* PtP₂O₆ [Pmna]: DFT (r2SCAN) ⟨V_Bader⟩(Pt) 23.3 Å³, ⟨V_Bader⟩(P) 2.9 Å³, ⟨V_Bader⟩(O) 15.5 Å³
* Pt₄AgZn₅ [P4/mmm]: DFT (r2SCAN) optical absorption per unit volume of a small spherical particle in water between 400 and 700 nm 22 μm²/μm³, optical absorption per unit volume of a small spherical particle in water between 700 and 1350 nm 4.9 μm²/μm³
* LaMgMnSnO6 [Pc]: r2SCAN+U magnitude of ms(Mn) with SOC 3.29 μB
* Sr₈Ag₂In [C2/m]: DFT (r2SCAN) Ag 4d orbital occupancy per atom 9.9, Ag 4d-band center vs. EF (occupied states) -4.96 eV, In 5s orbital occupancy per atom 1.7, In 5s-band center vs. EF (occupied states) -4.93 eV, In 5p orbital occupancy per atom 3.7, In 5p-band center vs. EF (occupied states) -0.93 eV
* strontium gallate [Ama2]: hybrid DFT (HSE06) calculated bandgap 4.52 eV; vs lab value: SrGa2O4 (phase not stated): optical gap 4.7 eV (optical absorption)
* RhAu₂Zn₆ [C2/m]: DFT (r2SCAN) D(EF) 0.23 per eV per atom
* Na₂GaAlS₄ [I4̄]: hybrid DFT (HSE06) calculated bandgap 4.28 eV
* TiFe₄Sn [F4̄3m]: DFT (r2SCAN) total DOS at the Fermi energy calculated with SOC 0.37 per eV per atom